the gas-phase oxygen transfer Ir(acac) + N2O → IrO(acac) + N2, acac: acetylacetonate; ωB97X-D3(BJ); activation entropy at 298 K and 1 bar (from separated reactants, triplet path) -141.8 J/(mol K); zero-point contribution to the activation enthalpy (from separated reactants, triplet path) -0.6 kJ/mol
cubic AlAs, point defect B_As, charge -2, no free-carrier scattering; HSE06 (partly with r²SCAN force constants) + T-matrix and Boltzmann transport (remark: the same calculation in r2SCAN missed its lab check on dopants that give free carriers; the defect's scattering is probably a little low); threshold defect concentration (lowering the lattice thermal conductivity at 300 K by 10%) 6.9e+18 cm⁻³; threshold defect concentration (lowering the lattice thermal conductivity at 300 K by 50%) 1.1e+20 cm⁻³